Simulation summary

Q: What does Boltzmann equation in PET-MAD, on a structure that the potential relaxed and DFT didn't give for KNaCaSiS4 (P2_12_12) (temperature: 300)?
A: The direction-averaged lattice thermal conductivity at 300 K from the phonon BTE with a machine-learning interatomic potential is 1.26 W m-1 K-1, the highest principal lattice thermal conductivity at 300 K from the Peierls–Boltzmann equation with a machine-learned force field is 1.69 W m-1 K-1, the phonon thermal conductivity κph in the direction where it is lowest, from the Boltzmann equation with an ML potential at 300 K is 0.80 W m-1 K-1, the anisotropy factor κ_lat(max)/κ_lat(min) at T = 300 K from the BTE with MLIP force constants is 2.10, the orientation-averaged phonon thermal conductivity at 300 K excluding phonon-isotope scattering (BTE with MLIP force constants) is 1.28 W m-1 K-1 and the average phonon broadening relative to mode frequency at 300 K from the BTE with a machine-learning force field is 3.05 %.

Q: What does r²SCANh, of the electrons alone, at long wavelengths give for ZnGa2SiAs4 (I-42m)?
A: The optical anisotropy Δn is 0.014 and the optical refractive index is 3.235.

Task: estimate the PBEsol result for Sc17Ti18N36 (I-4m2).
Answer: E_f -1.94 eV/atom

Q: What does r²SCAN give for Ta3Ru2 (R-3m)?
A: The crystal density is 15.39 g/cm^3, the cohesive energy of the solid is 7.64 eV/atom and the density of states at the Fermi energy is 0.711 per eV per atom.

Task: estimate the r²SCAN+U result for an olivine-type LiNiAsO4(210) slab.
Answer: surface energy per unit area 1.00 J/m2

Q: What does r²SCAN give for the (110) surface of NbP4O12 (Pbcn)?
A: The surface energy per unit area is 0.09 J/m2.

Q: What does r²SCAN+U give for MgBeTi2V2O8 (C222_1)?
A: The calculated minimum vertical gap between the valence and conduction bands is 1.38 eV.

Q: What does r²SCAN give for Cs2AuPO4 (C2/m) (remark: without LO-TO splitting)?
A: The highest-frequency Γ mode without LO–TO splitting is 1110 1/cm.

Task: estimate the r²SCAN result for Hf5Al3N (P63/mcm).
Answer: magnetization M 0.00 μB per atom

Q: What does r²SCAN, with HSE06's ε∞ give for CaMgMn2O4 (R-3m)?
A: The ε(0) is 18.8.

Q: What does PBEsol give for ordered Ge0.75Si0.25O2 (Cmmm)?
A: The bulk modulus B0 is 245 GPa.

Q: What does r²SCAN give for a Mg5Hf9N14(171) slab (C2/m)?
A: The surface energy per unit area is 1.44 J/m2.

Q: What does r²SCAN give for AgBi3O6 (P2_1/c)?
A: The cell volume per atom is 15.7 Å³ per atom.

Q: What does r²SCAN give for the (100) surface of γ-CuI (F-43m)?
A: The surface energy per unit area is 0.14 J/m2.

Q: What does PBEsol with ACBN0's U's give for CuPd2O3 (Cccm)?
A: The average ACBN0 Hubbard U on the p orbitals of the most electronegative anion is 4.9 eV.

Task: estimate the r²SCAN result for CaTm5MgS8 (P4_2/mmc).
Answer: width of the transparency window above the lowest plasmon 0.33 eV, photon-energy span of the hyperbolic band 0.01 eV, CIELAB chroma 28, color coordinate L* 40, CIELAB a* 23 and b* (yellowness/blueness) 15